Simulation summary

Compound  Space group  Case  Functional  Remark  Initial-state Ga 2p core-level binding-energy shift relative to the perfect crystal, averaged over 4 atoms 2.2 Å from the defect center [eV]  Defect-induced change in the 2p binding energy of one gallium atom 3.2 Å from the center of the defect (initial-state model, relative to the perfect crystal) [eV]
wurtzite GaN  P63mc  Ge on N's site, charge -1  r2SCAN  such values missed their lab check, which had only other elements  -0.64  -0.24